We ran r2SCAN ΔSCF on r2SCAN+rVV10 geometries on a surface Ga atom (bonded to 3 O; 1.3 Å below the adsorbate-free surface's top heavy atom) beside reacted AlMe2Cl (split into CH3AlCl (on O) and CH3 (on O)) on clean a-InGaZnO₄ slab (surface coverage 0.86 nm⁻²) (remark: its lab check passed, but had no case like this; one small patch, and a learned potential made the glass; its calibration, in a metal, may not carry over; other products may be lower) and found that its gallium 2p3/2 ionisation energy referred to the adsorbate-free surface's vacuum level after calibration against a single measured line is 1123.43 eV. When a surface Ga atom (bonded to 3 N and F; 1.8 Å below the surface's top heavy atom; one of 6 alike) of GaN(0001) slab with three F adatoms per four first-layer Ga atoms is calculated with PBEsol ΔSCF on r2SCAN+rVV10 geometries (remark: its lab check passed, but had no case like this; the slab has an unscreened polarization field; its calibration, in a metal, may not carry over), the Ga 2p3/2 core ionization energy (vacuum-level reference, calibrated using one measured peak) is 1124.32 eV.